## titanium silicide TiSi2 (Cmcm), C49, axes ordered a < c < b, [100] uniaxial tension, transverse and shear stresses relaxed
r2SCAN meta-GGA results
remark: not checked against measurements; in r2SCAN an instability sets in before the peak
engineering tensile strain at peak stress: 17.5 %

## WF6 adsorbed on Si-terminated tetragonal WSi2(112) precovered with 14.5 Si per nm², 1.24 nm² cell
optB88-vdW//rev-vdW-DF2 results
remark: the same calculation in rev-vdW-DF2 missed its lab check on clean surfaces; an adsorbed state may be short-lived; the search may have missed a lower arrangement of the layer; it binds differently on the clean surface
shift in adsorption energy vs. the clean surface (positive if weaker): 0.55 eV

## Nb (Im-3m), P on Nb's site
DFT (PBEsol) results
remark: this method makes the host too soft in shear; this method missed its lab check
hydrostatic strain-induced shift in formation energy at ΔV/V = -1.5%: -122 meV
hydrostatic strain-induced shift in formation energy at ΔV/V = +1.5%: 116 meV
formation energy shift under -2% in-plane biaxial strain on (110): -102 meV
formation energy shift under +2% in-plane biaxial strain on (110): 68 meV
ΔE^f (σ ∥ [100], ε = -1%): -31 meV
ΔE^f (σ ∥ [100], ε = +1%): 18 meV

## ordered Mg0.5Zn0.5O (Pmc2_1), nitrogen at an interstitial site, atomically ordered alloy
HSE06 hybrid DFT results
nearest-neighbour N–O distance, charge state +3: 1.23 Å
nearest-neighbour N–O distance, charge state +1: 1.24 Å
nearest-neighbour N–O distance, charge state 0: 1.35 Å
nearest-neighbour N–O distance, charge state -1: 1.49 Å

## amorphous mixed oxide of indium, gallium and zinc in the atomic proportions 1:4:1, Ga atom (bonded to 5 O; to 6 O without the defect; 2.34 Å from the defect) at an O vacancy holding one H (charge +1; as H on metal; the missing O was bonded to 1 In, 2 Ga and 1 Zn; nearest metals Ga at 1.8 Å, Zn at 2.1 Å, Ga at 2.3 Å, In at 2.4 Å and Ga at 3.5 Å)
r2SCAN meta-GGA results
remark: such values missed their lab check; a learned potential made the glass
NQCC C_Q for Ga-71: 18.1 MHz
EFG asymmetry parameter η: 0.35

## bulk solid phase of SnF4 (I4/mmm), etch reaction SnF4(s) + 2 CH3OH(g) → SnF2(OCH3)2(g) + 2 HF(g)
ωB97M-V//r2SCAN+rVV10 results
remark: only r2SCAN+rVV10 has a lab check's verdict
energy change of the overall reaction per etched atom: 2.43 eV

## zirconium boride ZrB2 (P6/mmm), magnesium diffusion via vacancies, occupying the Zr lattice site, associated with a missing Zr atom
RPBE on r2SCAN geometries results
remark: the same calculation in r2SCAN missed its lab check; may not be converged with the cell's size
Q at fixed vacancy concentration: 5.37 eV

## cuprite Cu2O, silver at an interstitial site
DD-RSH-CAM results
remark: this charge state isn't settled
nearest-neighbour Ag–O distance, charge state +1: 2.28 Å
nearest-neighbour Ag–Cu distance, charge state 0: 2.44 Å

## Nb–O bond cleavage in NbO(OH)2-ONbO(OH)2 (a cluster model of Nb2O5) by OH⁻ in aqueous solution, reactants plus 3 explicit H2O, etchant conc. 1 M, hydrolysis route
r2SCAN-D4/SMD//B3LYP-D4 results
remark: this method missed its lab check; in ωB97M-V/SMD it lies below a neighboring minimum, so is no barrier from that side; includes the metal's uptake of water; the metal may hold too few waters; forms with a further bridge, which can be much lower, were left out
relative Gibbs free energy of the Nb–O cleavage TS at 25 °C (separated reactants = 0): -53.6 kJ/mol

## amorphous mixed oxide of indium, gallium and zinc in the atomic proportions 1:3:6, Zn atom (bonded to 4 O at 1.94 to 2.08 Å), pristine, quenched model 7
LAK on r2SCAN geometries results
remark: such values missed their lab check; a learned potential made the glass
nuclear quadrupole coupling constant C_Q of ⁶⁷Zn: 19.2 MHz

## acid hydrolysis of the Ge–O bond in the GeO cluster model Ge(OH)-OGeOH by aqueous H3O⁺, 3 extra explicit H2O, [etchant] = 1 M, associative pathway
PBE0-D3(BJ)/SMD//B3LYP-D4 results
remark: this method missed its lab check; the change with temperature is unreliable
log10 k (Eyring, per bond, k in s⁻¹, 80 °C, 1 M etchant): 7.6
log10 k (Eyring, per bond, k in s⁻¹, 160 °C, 1 M etchant): 6.7

## adsorbate-free β-phase Mo2N(001), ordered monolayer of the thiol C6H6S (R-SH → RS* + ½ H2, R = phenyl), 3.69 × 10¹⁴ molecules/cm², 2 per cell
r2SCAN+rVV10 on rev-vdW-DF2 geometries results
remark: not checked against measurements; r2SCAN+rVV10's magnetism here may be an artefact; the uncoated surface has a lower, rebuilt form; a ring has leant over, and binds through its carbons
energy change per molecule on reaction of the gas with the uncoated surface (negative if energy is released): -2.68 eV

## GeO2 with an amorphous structure, one N2 molecule, static geometry at the minimum-energy site of one simulation cell, centre 3.13 Å from the closest atom of the guest-free glass, closest contact N···O = 3.08 Å
r2SCAN+rVV10 results
remark: a learned potential made the glass
net molecular charge (Bader): 0.00 e
separation of the bonded atoms in the molecule: 1.112 Å
maximum displacement magnitude among the glass matrix atoms: 0.05 Å
glass strain energy: 0.01 eV

## rutile SnO2 (P4_2/mnm), yttrium substituting for tin, charge +1, spin 1, about C2v symmetry, nucleus: Sn with 6 O at 2.04 to 2.08 Å, 4.76 Å from the atom with the most spin, mean of 4 alike
DD-PBE0 on HSE06 geometries results
∫(ρ↑ − ρ↓) dV over the atom's Voronoi cell: 0.000 electrons

## Li/Ti co-substituted wurtzite GaN with cation-site fractions of 2.08% Li and 4.17% Ti, zero pressure, single Ga45Ti2LiN48 SQS realization, uniform (no nucleation or domain walls) switching through the layered hexagonal structure
r2SCAN+rVV10 results
average relative displacement of anions and cations on polarization reversal: 1.268 Å
effective charge of an anion over its travel: -2.97 e

## gas-phase ligand exchange Cu(P(CH3)3)(acac) + Al(CH3)3 → Cu(P(CH3)3)(CH3) + Al(acac)(CH3)2, acac: acetylacetonate
ωB97M-V//ωB97X-D3(BJ) results
Eckart tunnelling factor κ at 100 °C for the highest TS: 1
Eckart tunnelling factor κ at 200 °C for the highest TS: 1
Eckart tunnelling factor κ at 300 °C for the highest TS: 1
Eckart tunnelling factor κ at 400 °C for the highest TS: 1